At the r²SCAN level, Li3ReH8 [Cm] shows a splitting of the top two valence bands of 2.59 eV.